Calculated properties

Q: What does rVV10 give for SnWMoS<sub>6</sub> (Cm)?
A: The ΔE<sub>f</sub> is -0.59 eV per atom.

Q: What does GGA-PBEsol give for CuPt-ordered Ga<sub>2</sub>PAs?
A: The ΔE<sub>f</sub> is -0.35 eV per atom.

Q: What does r²SCAN give for Ag<sub>5</sub>Al<sub>2</sub> (I4/mmm)?
A: The ΔE<sub>f</sub> is -0.03 eV per atom.

Q: What does r2SCAN+D3(BJ)-ATM+SOC give for a 2D sheet of Cu<sub>2</sub>Sb<sub>2</sub>S<sub>5</sub> (C2/m) (1 layer)?
A: The ΔE<sub>f</sub> is -0.22 eV per atom.

Task: estimate the LDA result for VSnS<sub>2</sub>Se<sub>2</sub> (Pm) (remark: doubtful: it includes the strain energy of another functional's geometry).
Answer: ΔE<sub>f</sub> -0.51 eV per atom

Task: estimate the GGA-PBEsol result for Cs<sub>3</sub>RbHg<sub>4</sub> (P1).
Answer: ΔE<sub>f</sub> -0.22 eV per atom

Task: estimate the MACE-MPA-0 (machine-learned potential) result for YTiSi<sub>2</sub>O<sub>7</sub> (C2).
Answer: ΔE<sub>f</sub> -3.15 eV per atom

Task: estimate the PET-OMat-S (machine-learned potential) result for SrNiSn2Pb (Imm2).
Answer: ΔE<sub>f</sub> -0.36 eV per atom

Q: What does r2SCAN+D3(BJ) give for NbRh<sub>4</sub>Al<sub>5</sub> (P4/mmm) (remark: doubtful: it includes the strain energy of another functional's geometry)?
A: The ΔE<sub>f</sub> is -1.02 eV per atom.

Q: What does PET-OMat-S (machine-learned potential) give for La<sub>2</sub>Pd<sub>6</sub>Al (R-3m)?
A: The ΔE<sub>f</sub> is -0.88 eV per atom.

Task: estimate the GGA-PBEsol result for YSc<sub>3</sub>O<sub>6</sub> (Pmn2<sub>1</sub>).
Answer: ΔE<sub>f</sub> -3.47 eV per atom

Q: What does MACE-MPA-0+D3(BJ) (machine-learned potential) give for HfZr3Sn2S4Se8 (Cm)?
A: The ΔE<sub>f</sub> is -1.10 eV per atom.

Q: What does GGA-PBEsol give for Cs<sub>4</sub>Bi<sub>2</sub>O<sub>5</sub> (Cm)?
A: The ΔE<sub>f</sub> is -1.38 eV per atom.

Q: What does r²SCAN give for Ti<sub>2</sub>Cr<sub>2</sub>CuTe<sub>8</sub> (Imm2)?
A: The ΔE<sub>f</sub> is -0.57 eV per atom.

Task: estimate the rev-vdW-DF2 result for a sheet of WMo3ReS10 (Cm) (1 layer) (remark: doubtful: it includes the strain energy of another functional's geometry).
Answer: ΔE<sub>f</sub> -0.87 eV per atom

Task: estimate the HSE06 result for Cr<sub>4</sub>N (Fdd2) (remark: doubtful: it includes the strain energy of another functional's geometry).
Answer: ΔE<sub>f</sub> 0.82 eV per atom